| crystal | symmetry | theory | HSE06 direct–fundamental gap difference including SOC [eV] | spin–orbit lowering of the HSE06 gap Eg [eV] |
|---|---|---|---|---|
| PdGeS3 | No. 55 | HSE06 with spin-orbit coupling | 0.28 | 0.00 |
| Hg3(BH4)2Te2 | No. 5 | HSE06 with spin-orbit coupling | 0.00 | 0.17 |